DFT results

o-hafnium dioxide (#29), tantalum on the hafnium site complexed with an interstitial hydrogen atom, charge -3, spin 1/2, about C1 symmetry, nucleus: Hf with 7 O at 2.06 to 2.19 Å, 3.48 Å from the atom with the most spin by DD-PBE0 on HSE06 geometries (remark: hardly checked against measurements for such a metal; the electron may be partly the host's own; the isotropic part lacks core polarization) -> isotropic hyperfine coupling constant of ¹⁷⁷Hf 14.2 MHz, dipolar ¹⁷⁷Hf hyperfine coupling constant T (A∥ = a$_{iso}$ + 2T) -0.42 MHz